{"formula": "PtV5Nb3", "sg": "Imm2", "xc": "PET-OMat-S (machine-learned potential)", "polycrystalline shear modulus in the Voigt-Reuss-Hill approximation [GPa]": 42.31, "Hill-averaged Young's modulus [GPa]": 117.9, "ν_VRH": 0.394, "vL (polycrystal) [km s⁻¹]": 5.248, "polycrystalline shear wave velocity [km s⁻¹]": 2.198, "θD from elastic constants [K]": 297.8}
{"formula": "MgB2GeN4", "sg": "I-42m", "xc": "DFT (PBEsol)", "polycrystalline shear modulus in the Voigt-Reuss-Hill approximation [GPa]": 142.8, "Hill-averaged Young's modulus [GPa]": 359.4, "elastic stiffness constant C11 [GPa]": 353.7, "elastic stiffness constant C12 [GPa]": 188.9, "elastic stiffness constant C13 [GPa]": 172.9}